First-principles data

Ge5Si3 (R3m), +1.2% uniaxial strain along [11-20]
functional: DFT (r2SCAN)
lowest optical phonon frequency at Γ (imaginary shown as negative): 62.26 cm-1

rhombohedral LaBr2I (R-3m)
functional: vdW-DF-cx
lowest optical phonon frequency at Γ (imaginary shown as negative): 38.13 cm-1

monoclinic InAl3N3Sb (Pm)
functional: r2SCAN+SOC
calculated band gap Eg: 0.00 eV

MgZnO2 (R3m), -0.5% biaxial strain in the (0001) plane
functional: rigid-ion Morse (force field)
atomic volume: 11.8 A^3/atom